Simulation summary

Bi2BaO6(011) surface (Fddd) (O termination above O and Bi) was studied in DFT (r2SCAN), where its filled surface-state level above Ev equals 0.23 eV and its azimuthally averaged tensile surface stress equals 0.4 N/m. Within DFT (r2SCAN), SrB4S7(110) surface (Pmn2_1) (S termination above Sr) is found to have a filled surface-state level above Ev of 0.44 eV, a surface LUMO depth below the bulk conduction band minimum of 0.63 eV and an azimuthally averaged tensile surface stress of 0.0 N/m. The (211) surface of HfZrO4 (P4/nbm) (ending in O (out of HfZrO2) over half a plane of O, half a plane of O, HfZrO (out of HfZrO2) and HfZrO2) was studied in DFT (r2SCAN), where its filled surface-state level above Ev equals 1.18 eV and its azimuthally averaged tensile surface stress equals 4.7 N/m. Within DFT (r2SCAN), Al2Ca4Si2O11(100) surface (C2) (a half-occupied layer of O termination above Ca) is found to have a filled surface-state level above Ev of 0.62 eV, a surface LUMO depth below the bulk conduction band minimum of 0.29 eV and an azimuthally averaged tensile surface stress of 0.4 N/m. GeV2O4F2(110) surface (Pnma) (O termination above V) was studied in r²SCAN+U, where its filled surface-state level above Ev equals 0.22 eV and its azimuthally averaged tensile surface stress equals 0.2 N/m. Within DFT (r2SCAN), orthorhombic BaF2(011) surface (F termination above F and Ba) is found to have a filled surface-state level above Ev of 0.31 eV and an azimuthally averaged tensile surface stress of -0.2 N/m. V2YLaO8(100) surface (I-4m2) (2 O termination above LaYV2O4) was studied in DFT (r2SCAN), where its filled surface-state level above Ev equals 0.40 eV and its azimuthally averaged tensile surface stress equals 1.2 N/m. Within DFT (r2SCAN), SnSr2O4(110) surface (Cmce) (O termination above O and Sr) is found to have a filled surface-state level above Ev of 0.35 eV, a surface LUMO depth below the bulk conduction band minimum of 0.45 eV and an azimuthally averaged tensile surface stress of 0.5 N/m. melilite-type Be2Y2GeO7(101) surface (Y termination above O) was studied in DFT (r2SCAN), where its filled surface-state level above Ev equals 0.75 eV, its surface LUMO depth below the bulk conduction band minimum equals 0.11 eV and its azimuthally averaged tensile surface stress equals -0.2 N/m. Within DFT (r2SCAN), LiSiB6(001) surface (Cmce) (LiB2 termination above B) is found to have a filled surface-state level above Ev of 0.79 eV, a surface LUMO depth below the bulk conduction band minimum of 0.42 eV and an azimuthally averaged tensile surface stress of -2.8 N/m. The (10-1) surface of RbVF4·2H2O (C2/c) (ending in H over FHO) was studied in r²SCAN+U, where its filled surface-state level above Ev equals 0.15 eV and its azimuthally averaged tensile surface stress equals 0.3 N/m. Within DFT (r2SCAN), the (100) surface of CaF2 (Pnma) (ending in F over F and 2 Ca) is found to have a filled surface-state level above Ev of 0.37 eV, a surface LUMO depth below the bulk conduction band minimum of 1.19 eV and an azimuthally averaged tensile surface stress of 1.8 N/m. The (1-11) face of rhodonite (MnSiO3) (P-1) (O (out of MnO2) termination above Mn (out of MnSiO2), O (out of MnO), Mn (out of MnO), SiO2 (out of MnSiO2), O, MnO (out of MnO2) and MnSiO) was studied in r²SCAN+U, where its filled surface-state level above Ev equals 0.11 eV and its azimuthally averaged tensile surface stress equals 0.3 N/m. Within r²SCAN+U, the (310) surface of Ca2Ni3O8 (C2/m) (ending in O over O and Ni) is found to have a filled surface-state level above Ev of 0.85 eV and an azimuthally averaged tensile surface stress of -0.1 N/m. The (110) surface of BaZrF6 (Cmme) (ending in 2 F over F) was studied in DFT (r2SCAN), where its filled surface-state level above Ev equals 0.30 eV and its azimuthally averaged tensile surface stress equals 1.4 N/m. RhSbS(110) surface (P2_13) (S termination above Rh) was studied in DFT (r2SCAN), where its filled surface-state level above Ev equals 0.13 eV, its surface LUMO depth below the bulk conduction band minimum equals 0.49 eV and its azimuthally averaged tensile surface stress equals 1.2 N/m. MoLaO4(100) surface (Cmcm) (MoLaO4 termination above MoLaO4) was studied in r²SCAN+U, where its filled surface-state level above Ev equals 0.43 eV and its azimuthally averaged tensile surface stress equals 1.2 N/m. The (010) surface of CaZnO2 (Pna21) (ending in O over CaZn, O, O and CaZnO) was studied in DFT (r2SCAN), where its filled surface-state level above Ev equals 0.15 eV and its azimuthally averaged tensile surface stress equals 0.5 N/m. Within r²SCAN+rVV10, BiCaS2F(001) surface (P4/nmm) (S termination above Bi) is found to have a filled surface-state level above Ev of 0.10 eV and an azimuthally averaged tensile surface stress of 0.2 N/m. Within DFT (r2SCAN), SnO2(110) surface (Pbcn) (O termination above Sn, O and O) is found to have a filled surface-state level above Ev of 0.81 eV and an azimuthally averaged tensile surface stress of 0.0 N/m. Within DFT (r2SCAN), CsLaS2O8(10-2) surface (P2_1/c) (O termination above O, O and SO) is found to have a filled surface-state level above Ev of 0.41 eV, a surface LUMO depth below the bulk conduction band minimum of 0.11 eV and an azimuthally averaged tensile surface stress of 0.6 N/m. Within r²SCAN+rVV10, Ti2Ag2P2S11(001) surface (Pnma) (2 S termination above 2 Ag) is found to have a filled surface-state level above Ev of 0.19 eV and an azimuthally averaged tensile surface stress of -0.7 N/m. The (010) surface of Fe(SeO3)F (P21/c) (ending in F (out of O2F) over half a plane of Fe, Se, O, O2F, 2 O (out of O2F) and O) was studied in r²SCAN+U, where its filled surface-state level above Ev equals 0.26 eV and its azimuthally averaged tensile surface stress equals -0.4 N/m. Within r²SCAN+rVV10, the (011) surface of C5H6O6U (P21/c) (ending in O over half a plane of O and H) is found to have a filled surface-state level above Ev of 1.32 eV, a surface LUMO depth below the bulk conduction band minimum of 0.17 eV and an azimuthally averaged tensile surface stress of 0.3 N/m.